First-principles data

r²SCAN predicts that Co$_{\mathrm{Pt}}$ (site 3 of 4) in WPt$_{9}$In$_{2}$ [P4/mmm, No. 123] (1 out of 18) (remark: doubtful) has a net spin magnetisation per cell of 1.547 Bohr magnetons.

HSE03 gives a (11$\bar{2}$0)-oriented surface of Co$_{3}$Ni [R$\bar{3}$m, No. 166] (thickness t = 6.1 Å) a work function of 4.2 eV.

PET-OMat-S (machine-learned potential) predicts that CaAu$_{4}$Ag$_{2}$ [I4/mmm, No. 139] has a Voigt–Reuss–Hill shear modulus of 22.18 GPa, a Young's modulus E in the Hill approximation of 61.24 GPa, a second-order elastic constant C$_{11}$ of 118.1 GPa, a second-order elastic constant C$_{12}$ of 72.52 GPa, a second-order elastic constant C$_{13}$ of 60.91 GPa and a second-order elastic constant C$_{33}$ of 147.0 GPa.

HSE gives Ag$_{\mathrm{Si}}$ in ditantalum silicide (Ta$_{2}$Si) [I4/mcm, No. 140] (1 out of 8) a DOS near E$_{F}$ (about ±0.4 eV) of 0.451 states/eV per atom.

TM gives SnSeTe [C2/m, No. 12] a DOS near E$_{F}$ (about ±0.2 eV) of 0.392 states/eV per atom.

r²SCAN+rVV10 gives a (100)-oriented surface of Cs$_{2}$CuMnCl$_{6}$ [I4/mmm, No. 139] (thickness t = 7.2 Å) a computed electronic band gap of 0.4 eV.

r²SCAN+rVV10 gives Cr$_{\mathrm{Mn}}$ in G-phase MnAl$_{12}$ (1 out of 4) a substitution energy E$_{sub}$ of 0.3 eV.

HISS+SOC predicts that beta-rubidium silanide has an average electron effective mass of 0.70 m_e.

GGA-PBEsol predicts that a (010)-oriented surface of Bi$_{2}$InS$_{4}$Cl [C2/m, No. 12] (thickness t = 9.7 Å) has a surface energy σ of 0.5 J/m².

r²SCAN predicts that the (110) surface of Zr3Au [P4/mmm] (9.0 Å film) has a DOS near E$_{F}$ (about ±0.2 eV) of 1.278 states/eV per atom.

r²SCAN+SOC gives a (100)-oriented surface of Ir$_{3}$Cu$_{4}$Al$_{3}$ [P2/m, No. 10] (thickness t = 5.6 Å) a work function of 4.6 eV.

r²SCAN predicts that Zr substituting for Nb in TiNb2V2B6 [Cmmm] (1 in 8) has a DOS near E$_{F}$ (about ±0.4 eV) of 0.236 states/eV per atom.

GGA-PBEsol gives TaMoAs$_{4}$ [Cm, No. 8] a DOS near E$_{F}$ (about ±0.4 eV) of 0.424 states/eV per atom.

GGA-PBEsol predicts that a (100)-oriented surface of sodium tetrathiotantalate (Na$_{3}$TaS$_{4}$) [I$\bar{4}$2m, No. 121] (thickness t = 15.4 Å) has an ionization potential (IP) of 5.5 eV.

DSH predicts that ordered BeSe$_{0.5}$Te$_{0.5}$ [I$\bar{4}$2d, No. 122] has a computed widest gap in the density of states around E$_{F}$ of 3.337 eV and a computed electronic gap between occupied and empty levels of 3.337 eV.

mBEEF gives a (010)-oriented surface of Ag$_{2}$GeTe$_{3}$ [Cc, No. 9] (thickness t = 6.7 Å) an ionization potential (IP) of 5.4 eV.

HSE06+D3 predicts that Ag$_{4}$BiSb$_{3}$O$_{4}$S$_{4}$ [I4mm, No. 107] (remark: doubtful: the cell and its end members may not have kept one structure) has an energy of mixing ΔE$_{mix}$ (reference states: AgBiOS and AgSbOS, both in space group P4/nmm) of -7.919 meV per atom.

MACE-MPA-0 (machine-learned potential) gives Li$_{\mathrm{Sn}}$ (site 1 of 3) in AuSn$_{4}$Sb$_{3}$ [Pmn2$_{1}$, No. 31] (1 out of 16) a substitution energy E$_{sub}$ of -0.8 eV.

GGA-PBEsol predicts that Au$_{3}$SnP$_{7}$ [P2$_{1}$/m, No. 11] has a DOS near E$_{F}$ (about ±0.4 eV) of 0.075 states/eV per atom.

GGA-PBEsol gives a (100)-oriented surface of RhAg$_{2}$F$_{8}$ [C2/m, No. 12] (thickness t = 9.6 Å) an average distance from each atom to its closest neighbor of 1.987 Å, a film thickness (nucleus to nucleus) of 8.087 Å and a shortest interatomic distance d$_{min}$ of 1.833 Å.

HSE predicts that Ni substituting for Ru (next to 6 Ru and 8 Zr) in Zr2Ru3In [P4/mmm] (1 in 12) has a DOS near E$_{F}$ (about ±0.4 eV) of 0.289 states/eV per atom.

AM05 predicts that ordered Rb$_{0.5}$K$_{0.5}$HI$_{2}$ [I422, No. 97] (remark: doubtful) has an orientationally averaged effective hole mass (harmonic average) of 0.834 m_e.

GGA-PBEsol predicts that Fe$_{8}$Au [C2/m, No. 12] has a DOS near E$_{F}$ (about ±0.4 eV) of 0.924 states/eV per atom, a spin polarisation near the Fermi level of -10.07 % and a largest local spin magnetic moment μ$_{spin}$ of 2.518 Bohr magnetons.

PET-OMAD-S (machine-learned potential) gives Ta$_{3}$WAl$_{12}$ [Immm, No. 71] a cell volume per atom of 15 Å³/atom.